DFT results

Within r2SCAN+D4, AuAsSe (Pca21) is found to have a ρ<sub>calc</sub> of 8.28 g cm⁻³.
Within r2SCAN, of the electrons alone, at long wavelengths, NbKB<sub>2</sub>O<sub>6</sub> (#9) is found to have an optical birefringence of 0.096 and a refractive index (RI) of 1.799.